Task: estimate the HSE result for the N$_{\mathrm{O}}$ defect in cubic yttrium oxide in Ia$\bar{3}$ (charge 0, spin 1/2, about C1 symmetry, nucleus: Y with 5 O at 2.26 to 2.32 Å and 1 N at 2.29 Å, 2.29 Å from the atom with the most spin) (remark: the isotropic part lacks core polarization).
Answer: ⁸⁹Y HFC principal value (smallest in magnitude) 7.66 MHz, yttrium-89 principal hyperfine coupling of intermediate magnitude 8.13 MHz and ⁸⁹Y HFC principal value (largest in magnitude) 8.43 MHz